Computed values

Task: estimate the vdW-DF-cx result for WMo3S8 [Imm2] (-0.8% biaxial strain parallel to (010)) (remark: doubtful).
Answer: electron effective mass 0.53 m_e